Calculated properties

rev-vdW-DF2 predicts that surface decomposition of Mo(CH₂CHCH₂)* to Mo* + CH₂CHCH₂* over Mo(111) (remark: this method puts whole depositions too far uphill) has a reaction energy for separately adsorbed reactants and products of 0.29 eV. HSE06-D3(BJ)//r2SCAN+rVV10 gives the reaction O-H* + Ru(EtCp)2 → O-Ru(EtCp)* + EtCpH (Ru(EtCp)2 = bis(ethylcyclopentadienyl)ruthenium) at a full inhibitor layer of (dimethylamino)trimethylsilane (bound by SiMe3(NMe2) + H* → SiC3H9* + C2H7N; 2.8 per nm²) on amorphous SiO2 with 4.1 OH per nm² (1.45 nm² cell) (remark: not checked against measurements; one patch of a glass that a learned potential made; the slab has a lower form) a ΔEr for forming the adsorbed products from the non-interacting reactants of 3.06 eV and a ΔE_rxn (separated reactants → separated products) of 2.65 eV.